| Crystal | Symmetry | Case | Method | Remark | Mean phonon-defect scattering rate (2 THz) [ns⁻¹] | Mean phonon-defect scattering rate (3 THz) [ns⁻¹] | Mean phonon-defect scattering rate (4 THz) [ns⁻¹] | Mean phonon-defect scattering rate (6 THz) [ns⁻¹] | Mean phonon-defect scattering rate (8 THz) [ns⁻¹] | Mean phonon-defect scattering rate (12 THz) [ns⁻¹] |
|---|---|---|---|---|---|---|---|---|---|---|
| 3C-silicon carbide | #216 | Ti dopant on a C site (Ti_{C}), q = +1, S = 1/2, Ti displaced into an interstitial-vacancy-like configuration, defect density 1e20 cm⁻³, without electron-phonon scattering | HSE06 (partly with r2SCAN force constants) + T-matrix and Boltzmann transport | the same calculation in r2SCAN missed its lab check on dopants that give free carriers; the defect's scattering is probably a little low; leaves out scattering by the defect's spin or reorientation; from a small supercell, whose images affect the defect strongly | 0.59 | 4.2 | 30 | 250 | 250 | 190 |